DFT results

compound; case; theory; remark; magnitude of the difference between its faces' vacuum levels [eV]
unsupported (11-20) slab of corundum-type α-Ga2O3 (space group R-3c) containing 4 cation layers; indexed on a 5.0 × 5.0 × 13.4 Å cell, bare; r2SCAN+rVV10; not checked against measurements; 0.00